First-principles data

1. freestanding (111)-oriented ZrO2 thin film 6 cation layers thick, cut from the ferroelectric orthorhombic Pca2_1 phase, c-polar, 1×2 cell, 2 OH⁻ on the +P face and 2 H⁺ on the −P face, 1 Si-for-Zr per 92 Å² cell, dopants placed mid-slab: r²SCAN on r²SCAN+rVV10 geometries (remark: not checked against measurements) dissolution energy of SiO2 (α-cristobalite) with formation of monoclinic ZrO2 2.226 eV per Si